{"compound": "pristine Pt(111) compared to a-SiO2 with a surface OH density of 4.1 per nm²", "system": "initial uptake of HfCl4 after the inhibitor acetic acid (100 Pa; a full layer wherever it stays), precursor partial pressure 10 Pa", "method": "transition-state theory on optB88-vdW//r2SCAN+rVV10 (no better than guessing on published processes)", "remark": "r2SCAN+rVV10 missed its lab check on sticking probabilities; first steps on ideal surfaces, not a film's selectivity; one patch of a glass that a learned potential made; the limits are for a further step that takes 1 s or no time; the slab has a lower form; this approach missed its lab check on selectivity; uptake on Pt(111) is rough; uptake on SiO2 may be too low", "lower limit of log10 of the uptake rate on Pt(111) over that on SiO2 (150 °C)": -0.3, "upper limit of log10 of the uptake rate on Pt(111) over that on SiO2 (150 °C)": 2.0}